Relaxed structures from a DFT study of a Ga vacancy near the interface of pseudomorphic Al0.25Ga0.75N on GaN(0001)

They can include metastable forms and reference structures, such as a clean host or a free molecule. Learned potentials proposed many of the starting structures, and made any amorphous part.

A periodic cell (Al40Ga279N320, charge -3), relaxed in HSE06:
639
Lattice="12.7344 11.0283 0 -12.7344 11.0283 0 0 0 25.7721" pbc="T T T"
N -0.003 1.83 0.721
N -4.783 4.594 0.717
N -1.601 4.597 0.721
N 1.587 4.593 0.667
N 4.783 4.597 0.715
N -6.371 7.35 0.673
N -3.19 7.357 0.716
N -0.01 7.359 0.673
N 3.188 7.36 0.715
N 6.369 7.354 0.67
N -11.142 10.102 0.717
N -7.962 10.104 0.717
N -4.776 10.109 0.716
N -1.598 10.112 0.716
N 1.592 10.111 0.714
N 4.773 10.111 0.715
N 7.96 10.108 0.716
N 11.138 10.104 0.717
N -9.551 12.855 0.673
N -6.368 12.868 0.714
N -3.185 12.867 0.672
N -0.001 12.87 0.716
N 3.182 12.868 0.672
N 6.365 12.869 0.717
N 9.547 12.865 0.671
N -4.776 15.622 0.716
N -1.59 15.622 0.718
N 1.588 15.621 0.718
N 4.774 15.622 0.718
N -3.184 18.381 0.717
N -0.001 18.377 0.673
N 3.181 18.379 0.718
Ga -3.185 3.671 1.331
Ga 0.009 3.682 1.313
Ga 3.171 3.677 1.296
Ga -4.781 6.435 1.333
Ga -1.59 6.437 1.329
Ga 1.586 6.423 1.296
Ga 4.777 6.436 1.325
Ga -9.553 9.19 1.346
Ga -6.369 9.184 1.333
Ga -3.186 9.191 1.345
Ga -0.002 9.184 1.329
Ga 3.182 9.188 1.341
Ga 6.365 9.184 1.331
Ga 9.549 9.189 1.346
Ga -11.139 11.948 1.329
Ga 1.595 11.948 1.332
Ga 4.769 11.949 1.333
Ga 7.963 11.95 1.332
Ga 11.137 11.949 1.331
Ga -7.966 11.95 1.33
Ga -4.774 11.951 1.332
Ga -1.599 11.95 1.333
Ga -6.372 14.705 1.342
Ga -3.186 14.699 1.334
Ga -0.002 14.703 1.349
Ga 3.182 14.698 1.336
Ga 6.366 14.704 1.347
Ga -4.783 17.464 1.331
Ga -1.589 17.463 1.335
Ga 1.585 17.463 1.336
Ga 4.778 17.463 1.336
Ga -0.002 20.213 1.333
N -3.188 3.672 3.295
N -0.001 3.676 3.286
N 3.181 3.674 3.276
N -4.78 6.434 3.295
N -1.594 6.436 3.293
N 1.588 6.434 3.276
N 4.778 6.435 3.291
N -9.552 9.188 3.303
N -6.368 9.187 3.295
N -3.186 9.191 3.302
N -0.002 9.191 3.293
N 3.182 9.193 3.3
N 6.366 9.189 3.293
N 9.549 9.189 3.303
N -11.142 11.945 3.293
N -7.96 11.946 3.293
N -4.774 11.948 3.294
N -1.595 11.95 3.295
N 4.771 11.949 3.295
N 7.958 11.948 3.295
N 11.136 11.946 3.294
N 1.592 11.95 3.295
N -6.367 14.703 3.301
N -3.184 14.702 3.296
N -0.001 14.705 3.305
N 3.181 14.702 3.297
N 6.364 14.704 3.304
N -4.778 17.462 3.294
N -1.591 17.462 3.296
N 1.588 17.461 3.297
N 4.775 17.461 3.297
N -0.002 20.214 3.295
Ga -0.001 1.841 3.916
Ga -4.775 4.595 3.928
Ga -1.591 4.594 3.916
Ga 1.591 4.596 3.908
Ga 4.769 4.594 3.914
Ga 0.002 7.35 3.919
Ga 3.179 7.349 3.914
Ga -6.368 7.352 3.932
Ga -3.184 7.351 3.926
Ga 6.364 7.352 3.928
Ga -11.145 10.11 3.927
Ga -7.96 10.11 3.927
Ga -4.778 10.11 3.928
Ga -1.592 10.109 3.926
Ga 1.589 10.109 3.925
Ga 4.774 10.109 3.926
Ga 7.956 10.109 3.927
Ga 11.142 10.11 3.927
Ga -9.553 12.87 3.919
Ga -6.369 12.865 3.925
Ga -3.185 12.866 3.932
Ga -0.002 12.865 3.929
Ga 3.182 12.866 3.933
Ga 6.366 12.865 3.928
Ga 9.549 12.866 3.93
Ga -4.777 15.624 3.927
Ga -1.595 15.623 3.93
Ga 1.591 15.623 3.931
Ga 4.773 15.623 3.931
Ga -3.186 18.379 3.928
Ga -0.002 18.38 3.933
Ga 3.182 18.379 3.93
N -0.002 1.837 5.878
N -4.778 4.595 5.886
N -1.594 4.595 5.878
N 1.591 4.596 5.873
N 4.774 4.595 5.877
N -6.369 7.352 5.889
N -3.186 7.353 5.885
N -0.001 7.353 5.879
N 3.182 7.353 5.877
N 6.367 7.353 5.886
N -11.144 10.108 5.885
N -7.96 10.108 5.886
N -4.778 10.11 5.886
N -1.593 10.111 5.885
N 1.59 10.111 5.884
N 4.775 10.11 5.885
N 7.958 10.109 5.886
N 11.142 10.108 5.886
N -9.552 12.866 5.88
N -6.368 12.865 5.884
N -3.185 12.867 5.889
N -0.001 12.866 5.888
N 3.182 12.867 5.89
N 6.365 12.866 5.887
N 9.548 12.866 5.887
N -4.775 15.624 5.885
N -1.593 15.623 5.889
N 1.591 15.623 5.889
N 4.773 15.623 5.889
N -3.184 18.38 5.887
N -0.001 18.379 5.89
N 3.182 18.379 5.888
Ga -3.183 3.677 6.518
Ga 0 3.677 6.512
Ga 3.181 3.677 6.512
Ga -4.776 6.433 6.522
Ga -1.592 6.432 6.515
Ga 1.591 6.432 6.512
Ga 4.772 6.432 6.514
Ga -9.552 9.191 6.522
Ga -6.369 9.191 6.523
Ga -3.185 9.19 6.521
Ga -0.001 9.189 6.518
Ga 3.182 9.189 6.518
Ga 6.366 9.191 6.521
Ga 9.549 9.19 6.523
Ga -11.144 11.949 6.515
Ga -7.961 11.948 6.518
Ga -4.778 11.947 6.522
Ga -1.593 11.947 6.524
Ga 1.59 11.946 6.524
Ga 4.775 11.946 6.524
Ga 7.958 11.947 6.523
Ga 11.143 11.948 6.518
Ga -6.37 14.705 6.517
Ga -3.186 14.705 6.524
Ga -0.002 14.704 6.526
Ga 3.182 14.704 6.526
Ga 6.366 14.704 6.524
Ga -4.777 17.461 6.522
Ga -1.594 17.461 6.525
Ga 1.591 17.461 6.526
Ga 4.774 17.461 6.525
Ga -0.001 20.219 6.522
N -3.185 3.676 8.472
N -0.001 3.676 8.468
N 3.183 3.677 8.466
N -4.777 6.433 8.476
N -1.594 6.434 8.469
N 1.591 6.434 8.466
N 4.775 6.434 8.469
N -9.551 9.189 8.479
N -6.368 9.19 8.477
N -3.185 9.191 8.478
N -0.001 9.192 8.472
N 3.183 9.191 8.474
N 6.367 9.191 8.476
N 9.549 9.19 8.479
N -11.144 11.946 8.47
N -7.959 11.947 8.472
N -4.776 11.947 8.477
N -1.593 11.948 8.478
N 1.59 11.948 8.478
N 4.774 11.948 8.478
N 7.957 11.947 8.477
N 11.141 11.946 8.472
N -6.368 14.705 8.474
N -3.184 14.705 8.478
N -0.001 14.704 8.483
N 3.182 14.705 8.481
N 6.366 14.704 8.481
N -4.775 17.461 8.476
N -1.593 17.461 8.479
N 1.591 17.461 8.48
N 4.774 17.461 8.48
N -0.001 20.218 8.476
Ga -0.001 1.838 9.111
Ga -4.774 4.596 9.117
Ga -1.592 4.596 9.111
Ga 1.592 4.596 9.108
Ga 4.772 4.596 9.111
Ga -6.367 7.353 9.117
Ga -3.184 7.351 9.115
Ga 0 7.352 9.108
Ga 3.182 7.35 9.111
Ga 6.365 7.352 9.112
Ga -11.145 10.111 9.115
Ga -7.959 10.111 9.117
Ga -4.777 10.11 9.119
Ga -1.591 10.109 9.117
Ga 1.59 10.109 9.116
Ga 4.775 10.109 9.117
Ga 7.957 10.11 9.119
Ga 11.143 10.111 9.117
Ga -9.552 12.868 9.108
Ga -6.369 12.866 9.115
Ga -3.185 12.866 9.117
Ga -0.001 12.864 9.12
Ga 3.183 12.865 9.118
Ga 6.367 12.865 9.12
Ga 9.551 12.867 9.112
Ga -4.777 15.624 9.117
Ga -1.595 15.624 9.12
Ga 1.592 15.624 9.121
Ga 4.774 15.624 9.121
Ga -3.186 18.38 9.119
Ga -0.001 18.381 9.117
Ga 3.183 18.38 9.12
N -0.001 1.836 11.061
N -4.774 4.597 11.069
N -1.595 4.597 11.061
N 1.594 4.597 11.056
N 4.773 4.597 11.061
N -6.368 7.352 11.067
N -3.186 7.351 11.066
N 0 7.354 11.055
N 3.183 7.351 11.061
N 6.368 7.354 11.06
N -11.146 10.109 11.066
N -7.958 10.11 11.069
N -4.779 10.111 11.072
N -1.591 10.111 11.069
N 1.589 10.112 11.067
N 4.777 10.111 11.069
N 7.957 10.112 11.072
N 11.144 10.11 11.069
N -9.551 12.867 11.055
N -6.368 12.864 11.066
N -3.185 12.866 11.068
N -0.001 12.863 11.074
N 3.183 12.866 11.069
N 6.367 12.864 11.073
N 9.55 12.866 11.06
N -4.774 15.625 11.069
N -1.595 15.624 11.074
N 1.593 15.624 11.075
N 4.772 15.624 11.074
N -3.184 18.378 11.072
N -0.001 18.38 11.068
N 3.183 18.377 11.073
Ga -3.181 3.674 11.714
Ga 0.002 3.679 11.7
Ga 3.181 3.676 11.713
Ga -4.776 6.434 11.717
Ga -1.589 6.435 11.709
Ga 1.589 6.432 11.713
Ga 4.775 6.434 11.712
Ga -9.552 9.193 11.705
Ga -6.369 9.189 11.718
Ga -3.184 9.19 11.705
Ga 0 9.186 11.714
Ga 3.182 9.188 11.703
Ga 6.366 9.187 11.716
Ga 9.551 9.192 11.706
Ga -4.777 11.95 11.718
Ga -1.596 11.947 11.719
Ga 1.593 11.945 11.719
Ga 4.774 11.947 11.719
Ga 7.963 11.95 11.719
Ga -11.141 11.95 11.709
Ga -7.963 11.951 11.714
Ga 11.141 11.951 11.714
Ga -6.371 14.705 11.703
Ga -3.187 14.702 11.718
Ga -0.002 14.703 11.707
Ga 3.184 14.701 11.719
Ga 6.369 14.705 11.707
Ga -4.78 17.463 11.716
Ga -1.591 17.463 11.718
Ga 1.589 17.463 11.718
Ga 4.777 17.463 11.718
Ga 0 20.219 11.717
N 0.001 3.678 13.632
N -9.551 9.19 13.647
N -3.186 9.192 13.647
N 3.183 9.192 13.641
N 9.552 9.191 13.649
N -6.368 14.704 13.64
N 6.368 14.705 13.649
N -3.185 3.64 13.663
N 3.183 3.642 13.655
N -4.806 6.451 13.671
N -1.564 6.455 13.654
N 1.561 6.452 13.656
N 4.808 6.453 13.656
N -6.369 9.156 13.672
N -0.001 9.158 13.664
N 6.368 9.157 13.67
N -11.111 11.962 13.654
N -7.989 11.964 13.664
N -4.748 11.966 13.673
N -1.624 11.965 13.673
N 1.621 11.963 13.674
N 4.746 11.965 13.673
N 7.992 11.966 13.673
N 11.111 11.965 13.663
N -3.185 14.67 13.672
N -0.001 14.704 13.651
N 3.183 14.669 13.675
N -4.806 17.48 13.67
N -1.562 17.479 13.673
N 1.561 17.478 13.674
N 4.805 17.478 13.673
N 0 20.184 13.671
Ga 0.005 1.844 14.292
Ga -4.77 4.593 14.301
Ga -1.585 4.598 14.292
Ga 1.591 4.596 14.315
Ga 4.77 4.596 14.3
Al 0.001 7.348 14.281
Ga 3.181 7.349 14.3
Al -6.365 7.353 14.283
Ga -3.178 7.353 14.299
Al 6.362 7.351 14.282
Ga -11.141 10.116 14.299
Ga -7.963 10.114 14.3
Ga -4.775 10.109 14.298
Ga -1.592 10.104 14.301
Ga 1.593 10.1 14.302
Ga 4.77 10.104 14.299
Ga 7.961 10.11 14.299
Ga 11.142 10.116 14.301
Al -9.555 12.871 14.28
Ga -6.375 12.873 14.302
Al -3.187 12.866 14.283
Ga -0.001 12.865 14.298
Al 3.183 12.863 14.284
Ga 6.37 12.868 14.299
Al 9.558 12.871 14.287
Ga -4.785 15.622 14.298
Ga -1.593 15.622 14.297
Ga 1.589 15.622 14.297
Ga 4.779 15.622 14.297
Ga -3.186 18.384 14.297
Al -0.001 18.384 14.282
Ga 3.184 18.386 14.297
N -9.556 12.855 16.15
N 0.007 1.861 16.219
N -4.805 4.578 16.248
N -1.569 4.591 16.219
N 1.56 4.578 16.237
N 4.812 4.589 16.226
N -6.369 7.351 16.173
N -3.19 7.392 16.246
N -0.013 7.356 16.15
N 3.195 7.39 16.226
N 6.373 7.358 16.169
N -11.112 10.085 16.246
N -7.991 10.09 16.247
N -4.749 10.095 16.249
N -1.625 10.094 16.248
N 1.621 10.088 16.25
N 4.746 10.094 16.246
N 7.992 10.095 16.249
N 11.113 10.093 16.248
N -6.374 12.904 16.25
N -3.187 12.868 16.174
N -0.001 12.9 16.25
N 3.183 12.865 16.175
N 6.37 12.903 16.249
N 9.558 12.871 16.175
N -4.806 15.607 16.245
N -1.561 15.605 16.248
N 1.561 15.604 16.249
N 4.805 15.604 16.249
N -3.182 18.415 16.248
N 0 18.378 16.173
N 3.183 18.412 16.248
Ga -3.158 3.677 16.878
Al 0.003 3.679 16.892
Ga 3.166 3.676 16.924
Ga -4.778 6.436 16.858
Ga -1.572 6.435 16.86
Ga 1.582 6.421 16.924
Ga 4.772 6.433 16.859
Al -9.553 9.193 16.853
Ga -6.372 9.184 16.858
Al -3.185 9.19 16.854
Ga 0 9.158 16.872
Al 3.182 9.173 16.865
Ga 6.367 9.181 16.858
Al 9.555 9.194 16.854
Ga -1.604 11.948 16.858
Ga 1.598 11.94 16.86
Ga 4.772 11.948 16.859
Ga -11.133 11.966 16.86
Ga -7.988 11.966 16.872
Ga -4.78 11.957 16.861
Ga 7.979 11.958 16.86
Ga 11.156 11.969 16.878
Al -6.386 14.713 16.865
Ga -3.191 14.698 16.858
Al -0.001 14.701 16.852
Ga 3.184 14.692 16.856
Al 6.373 14.706 16.854
Ga -4.789 17.466 16.857
Ga -1.586 17.466 16.856
Ga 1.583 17.466 16.856
Ga 4.784 17.466 16.857
Ga 0.001 20.216 16.858
N -0.186 3.57 18.667
N -9.554 9.176 18.744
N -3.196 9.197 18.744
N 3.213 9.232 18.746
N 9.549 9.178 18.743
N -6.321 14.711 18.745
N 0.003 14.704 18.742
N 6.355 14.71 18.743
N 3.374 3.52 18.753
N -3.223 3.647 18.822
N -4.814 6.454 18.812
N -1.571 6.465 18.809
N 4.82 6.461 18.806
N 1.551 6.68 18.753
N -6.364 9.137 18.811
N -0.037 9.2 18.819
N 6.376 9.159 18.813
N -11.107 11.95 18.809
N -7.973 11.912 18.819
N 11.098 11.926 18.822
N -4.745 11.967 18.814
N -1.635 11.984 18.811
N 1.623 11.97 18.813
N 4.752 11.982 18.813
N 7.993 11.967 18.814
N -3.171 14.673 18.812
N 3.18 14.667 18.812
N -4.802 17.484 18.812
N -1.557 17.478 18.812
N 1.558 17.474 18.812
N 4.804 17.477 18.813
N 0.001 20.17 18.812
Ga 0.018 1.899 19.408
Ga -4.784 4.592 19.416
Ga -1.53 4.582 19.408
Ga 4.741 4.578 19.398
Al -6.364 7.346 19.415
Ga 3.151 7.335 19.398
Al 6.358 7.349 19.412
Ga -3.175 7.356 19.413
Al 0.021 7.352 19.402
Ga -11.137 10.117 19.413
Ga -7.963 10.089 19.418
Ga -4.776 10.107 19.413
Ga -1.613 10.12 19.418
Ga 1.599 10.084 19.404
Ga 4.775 10.113 19.415
Ga 7.971 10.107 19.413
Ga 11.135 10.101 19.416
Al -9.543 12.887 19.402
Ga -6.389 12.887 19.404
Al -3.193 12.874 19.413
Ga -0.001 12.869 19.413
Al 3.184 12.863 19.413
Ga 6.375 12.881 19.414
Al 9.569 12.876 19.408
Ga -4.779 15.622 19.416
Ga -1.582 15.618 19.415
Ga 1.584 15.616 19.415
Ga 4.779 15.617 19.415
Ga -3.187 18.386 19.415
Al 0 18.38 19.414
Ga 3.181 18.387 19.416
N -6.371 7.348 21.308
N -0.014 7.369 21.307
N 6.372 7.356 21.306
N -9.545 12.848 21.307
N -3.187 12.871 21.306
N 3.183 12.868 21.305
N 9.55 12.866 21.307
N 0 18.375 21.306
N -0.003 1.863 21.384
N -4.818 4.579 21.38
N -1.572 4.581 21.384
N 4.823 4.582 21.373
N -3.19 7.394 21.378
N 3.195 7.404 21.373
N -11.111 10.083 21.378
N -7.991 10.077 21.381
N -4.748 10.092 21.376
N -1.635 10.102 21.381
N 1.623 10.095 21.373
N 4.75 10.101 21.379
N 7.994 10.091 21.376
N 11.109 10.079 21.38
N -6.368 12.903 21.374
N -0.002 12.905 21.375
N 6.368 12.908 21.377
N -4.799 15.607 21.38
N -1.556 15.604 21.376
N 1.558 15.603 21.376
N 4.803 15.604 21.377
N -3.182 18.415 21.377
N 3.181 18.412 21.377
N 1.555 4.576 21.66
Ga 3.155 3.686 21.917
Ga 1.586 6.406 21.917
Ga -3.176 3.674 21.965
Al 0.02 3.689 21.964
Ga -4.779 6.437 21.972
Ga -1.573 6.433 21.965
Ga 4.768 6.431 21.959
Al -9.554 9.191 21.975
Ga -6.369 9.179 21.975
Al -3.187 9.19 21.974
Ga -0.003 9.176 21.966
Al 3.184 9.184 21.965
Ga 6.367 9.18 21.97
Al 9.551 9.189 21.976
Ga 1.598 11.945 21.968
Ga -11.135 11.965 21.965
Ga -7.975 11.954 21.966
Ga -4.777 11.955 21.968
Ga -1.604 11.953 21.974
Ga 4.771 11.953 21.973
Ga 7.973 11.955 21.97
Ga 11.145 11.954 21.965
Al -6.376 14.709 21.966
Ga -3.186 14.698 21.975
Al -0.001 14.702 21.976
Ga 3.182 14.693 21.974
Al 6.367 14.706 21.977
Ga -4.789 17.466 21.972
Ga -1.586 17.466 21.974
Ga 1.583 17.465 21.975
Ga 4.782 17.465 21.975
Ga 0.001 20.212 21.972
N -3.201 3.634 23.936
N -0.05 3.647 23.9
N 3.219 3.613 23.949
N -4.814 6.453 23.937
N -1.563 6.456 23.939
N 1.555 6.497 23.948
N 4.812 6.456 23.933
N -6.367 9.146 23.938
N -9.553 9.184 23.875
N -3.188 9.193 23.874
N -0.008 9.164 23.935
N 3.187 9.203 23.869
N 6.367 9.152 23.935
N 9.547 9.185 23.874
N -11.11 11.961 23.939
N -7.987 11.954 23.936
N -4.74 11.967 23.934
N -1.629 11.973 23.936
N 1.624 11.971 23.933
N 4.74 11.973 23.936
N 7.988 11.965 23.935
N 11.098 11.953 23.936
N -6.357 14.702 23.87
N -3.18 14.666 23.937
N 0 14.705 23.873
N 3.18 14.666 23.936
N 6.359 14.705 23.874
N -4.809 17.481 23.936
N -1.558 17.479 23.936
N 1.556 17.478 23.936
N 4.807 17.48 23.937
N -0.001 20.174 23.936
Ga 1.586 4.593 24.394
Ga -0.008 1.838 24.528
Ga -4.782 4.592 24.527
Ga -1.596 4.59 24.528
Ga 4.774 4.588 24.517
Al -6.367 7.35 24.541
Ga -3.181 7.356 24.526
Al 0.002 7.356 24.533
Ga 3.176 7.357 24.517
Al 6.361 7.35 24.535
Ga -11.14 10.11 24.527
Ga -7.963 10.105 24.528
Ga -4.773 10.108 24.528
Ga -1.598 10.109 24.527
Ga 1.595 10.104 24.523
Ga 4.769 10.108 24.526
Ga 7.961 10.106 24.528
Ga 11.135 10.105 24.527
Al -9.547 12.867 24.534
Ga -6.372 12.872 24.523
Al -3.187 12.868 24.54
Ga -0.001 12.87 24.529
Al 3.182 12.865 24.539
Ga 6.367 12.871 24.529
Al 9.55 12.866 24.535
Ga -4.783 15.62 24.527
Ga -1.589 15.62 24.531
Ga 1.586 15.62 24.532
Ga 4.777 15.62 24.532
Ga -3.187 18.383 24.53
Al -0.002 18.38 24.541
Ga 3.182 18.385 24.532
